- Co$_{6}$WTa [P$\bar{6}$m2]: DFT-PBE density of states within about 0.2 eV of the Fermi level 1.014 states/eV per atom